Computed values

Calculations on a Ga atom (bonded to 4 O at 1.80 to 1.92 Å) in amorphous 1:1:2 indium-gallium-zinc oxide (non-defective cell, melt-quench realization 4) with r²SCAN with semicore states (remark: such values missed their lab check; a learned potential made the glass) yield a C_Q(⁷¹Ga) of 18.4 MHz.
With r²SCAN+rVV10//rev-vdW-DF2, we obtain for NHN* dissociation to NH* + N* at the (110) surface of molybdenum (remark: the same calculation in rev-vdW-DF2 missed its lab check) a forward activation barrier from the adsorbed reactant of 0.36 eV.
With transition-state theory on rev-vdW-DF2//r²SCAN+rVV10, we obtain for the reaction O-H* + Ru(EtCp)2 → O-Ru(EtCp)* + EtCpH (Ru(EtCp)2 = bis(ethylcyclopentadienyl)ruthenium) at a full inhibitor layer of methanesulfonic acid (bound by MeSO3H + OH* → CH3SO3* + H2O; 0.7 per nm²) on amorphous SiO₂ with a methylated surface, used as a model of SiOCH, having 2.8 Si-CH₃ and 1.4 OH per square nanometer (1.45 nm² periodic slab, gas held at 10 Pa) (remark: not checked against measurements; one patch of a glass that a learned potential made; the slab may have a lower form; with estimated vibrations) an Arrhenius parameter E_a for the rate constant from the adsorbed state at 250 °C of 2.25 eV, a log10 of the surface reaction rate constant relative to the adsorbed state, k in s⁻¹, T = 250 °C of -8.5, a log k_b (base 10, backward reaction, s⁻¹) at 250 °C of 7.4, an E_a,des of the gaseous product at 250 °C (Arrhenius) of 1.26 eV, a log10 of the desorption rate constant of the gaseous product in s⁻¹ at 250 °C of 7.1 and a log10 of the reactive sticking probability at 250 °C of -22.6.
Calculations on a free-standing (110) film of 8 cation layers cut from polar orthorhombic (Pca21) Hf0.5Zr0.5O2 (polar axis c, Hf and Zr in alternate planes, with 3 HCl taken up on each face per 37 Å² cell) with one-shot HSE06 on r²SCAN+rVV10 orbitals and geometries (remark: not checked against measurements; sensitive to the arrangement of H) yield a shift in bulk-based ionization potential from the bare-slab value (averaged over both surfaces) of 2.52 eV.
Calculations on an O atom (neighbours In at 2.07 Å (which has 6 O), In at 2.07 Å (6 O), In at 2.15 Å (6 O)) in a-In-Zn-O (cation ratio In:Zn = 5:1) (non-defective cell, melt-quench realization 2) with r²SCAN ΔSCF (remark: not checked against measurements; a learned potential made the glass) yield an O 1s chemical shift in binding energy, referenced to the average of all O sites in the defect-free film of -0.22 eV.
Calculations on the surface reaction CH₃CH₂OH(ads) + Cl(ads) → CH₃CH₂O(ads) + HCl(ads) on Rh(111) with RPBE//rev-vdW-DF2 (remark: a lower path, on which other bonds change too, may exist) yield a reaction barrier referenced to the separately adsorbed reactants of 1.55 eV.
With B2GP-PLYP-D3(BJ)//ωB97X-D3(BJ), we obtain for the gas-phase dissociation MoO(Me-amd)2 → Mo(Me-amd)2 + O (Me-amd: N,N'-dimethylacetamidinato) (remark: not checked against measurements) a bond dissociation energy (BDE) at 0 K of 7.27 eV.
Calculations on the reaction Mo(CO)₄(OH₂)(g) → Mo(CO)₃(OH₂)(g) + CO(g) with r²SCAN-D4//ωB97X-D3(BJ) (remark: not checked against measurements) yield a bond dissociation energy (BDE) at 0 K of 1.71 eV.
With PBEsol, we obtain for Al at the (10-11)[1-210] symmetric tilt grain boundary in hcp Ru (solute coverage 1.52 atoms/nm²) (remark: the same calculation in r2SCAN missed its lab check) a lowest segregation energy E_seg,min with respect to the most stable solute site in bulk Ru (negative if bound) of -0.51 eV.
With r2SCAN, we obtain for an O atom (bonded to 2 In and 1 Zn at 1.91 to 2.05 Å) in InGaZnO₄ in a low-density amorphous state at 5.24 g/cm³ (non-defective cell, melt-quench realization 8) (remark: such values missed their lab check; a learned potential made the glass) a ¹⁷O quadrupole coupling constant (C_Q) of 5.74 MHz and an EFG asymmetry parameter η of 0.54.
Calculations on Si₂Cl₆ on p(2×1)-O/W(110), 0.5 ML O in threefold hollows (molecular adsorption, coverage 0.88 nm⁻²) with rev-vdW-DF2 (remark: not checked against measurements; at best metastable, as a reacted form is lower in r2SCAN+rVV10) yield an adsorption energy (negative if bound) of -0.59 eV.
With scalar-relativistic LDA, we obtain for an isolated pair of neutral Si and Sb atoms (lowest electronic state found, relative to the separate atoms) (remark: not checked against measurements) an interaction energy at a separation of 2.2 Å of -3.808 eV.